{"formula": "VTiHf2N4", "sg": "P2/m, No. 10", "case": "Bi incorporated on the vanadium sublattice, 1 in 4", "xc": "DFT-r2SCAN", "density of states within about 0.4 eV of the Fermi level [states/eV per atom]": 0.301, "spin polarisation near the Fermi level [%]": -16.15, "net spin moment of the cell [μB]": 0.727, "largest spin moment on one atom [μB]": 1.866}
{"formula": "W3Ge2Si4", "sg": "Fmm2, No. 42", "case": "neutral Ge-on-Si antisite (next to 5 Si and 5 W), 27-atom cell", "xc": "DFT-PBE", "density of states within about 0.4 eV of the Fermi level [states/eV per atom]": 0.191}
{"formula": "GeSi3C3Sn", "sg": "P3m1, No. 156", "case": "neutral Si-on-Sn antisite, 32-atom cell", "xc": "DFT (LDA)", "density of states within about 0.4 eV of the Fermi level [states/eV per atom]": 0.146}
{"formula": "ZrTaSe2Te2", "sg": "P2/m", "case": "neutral Te-on-Ta antisite, 24-atom cell", "xc": "DFT-PBE", "density of states within about 0.4 eV of the Fermi level [states/eV per atom]": 0.435}
{"formula": "Al6NbTi", "sg": "C2/m, No. 12", "case": "neutral Al-site vacancy (next to 8 Al, 3 Nb and 1 Ti), 24-atom cell", "xc": "DFT (LDA)", "density of states within about 0.4 eV of the Fermi level [states/eV per atom]": 0.517}
{"formula": "ZrTi2CrN4", "sg": "P1, No. 1", "xc": "DFT-PBEsol", "density of states within about 0.4 eV of the Fermi level [states/eV per atom]": 0.327, "spin polarisation near the Fermi level [%]": -23.39, "largest spin moment on one atom [μB]": 1.014}
{"formula": "GaCu2Sr", "sg": "R-3m, No. 166", "xc": "vdW-DF-cx", "density of states within about 0.4 eV of the Fermi level [states/eV per atom]": 0.455}
{"formula": "Cu2Sb-type MnAlGe", "sg": "P4/nmm", "case": "neutral Ge vacancy, 24-atom cell", "xc": "DFT (LDA)", "density of states within about 0.4 eV of the Fermi level [states/eV per atom]": 0.596, "spin polarisation near the Fermi level [%]": -32.57, "net spin moment of the cell [μB]": 15.07, "largest spin moment on one atom [μB]": 1.878}
{"formula": "hafnium indium carbide MAX phase", "case": "Hg incorporated on the In sublattice, 1 in 8", "xc": "r2SCAN+rVV10", "density of states within about 0.4 eV of the Fermi level [states/eV per atom]": 0.272}
{"formula": "1T-platinum diselenide", "sg": "P-3m1, No. 164", "case": "under +2.4% of biaxial strain in the (0001) plane", "xc": "rev-vdW-DF2", "remark": "doubtful", "density of states within about 0.4 eV of the Fermi level [states/eV per atom]": 0.272}
{"formula": "Co3NiSi8", "sg": "Cmmm", "case": "neutral Ni-on-Si antisite (next to 2 Co and 2 Ni), 24-atom cell", "xc": "DFT-PBE", "density of states within about 0.4 eV of the Fermi level [states/eV per atom]": 0.416}
{"formula": "GeSi3", "sg": "R-3", "case": "neutral Ge vacancy, 32-atom cell", "xc": "DFT-PBEsol", "density of states within about 0.4 eV of the Fermi level [states/eV per atom]": 0.204}
{"formula": "PdSeS", "sg": "P2_1/c, No. 14", "xc": "DFT-PBEsol", "density of states within about 0.4 eV of the Fermi level [states/eV per atom]": 0.223, "shear modulus (Hill average) [GPa]": 21.61, "Young's modulus (Hill average) [GPa]": 55.47}
{"formula": "alpha-tungsten disilicide", "case": "neutral W-site vacancy, 27-atom cell", "xc": "DFT-PBEsol", "density of states within about 0.4 eV of the Fermi level [states/eV per atom]": 0.171}
{"formula": "cubic perovskite BaMoO3", "sg": "Pm-3m", "xc": "DFT-r2SCAN", "density of states within about 0.4 eV of the Fermi level [states/eV per atom]": 0.407}
{"formula": "ZrSeTe", "sg": "P-6m2, No. 187", "case": "Sb incorporated on the Te sublattice, 12.5% Sb", "xc": "rev-vdW-DF2", "density of states within about 0.4 eV of the Fermi level [states/eV per atom]": 0.598}